crystal  space group  theory  remark  formation energy [eV per atom]
HgZn2Te3  I-4m2  LDA  doubtful: it includes the strain energy of another functional's geometry  -0.3
Al3LaO6  C2/c  LDA  doubtful: it includes the strain energy of another functional's geometry  -3.5
Cu2ZnSiO4  C2/m  HSE06  -  -1.5
CuGe2Sc2  C2/m  PBEsol  -  -0.8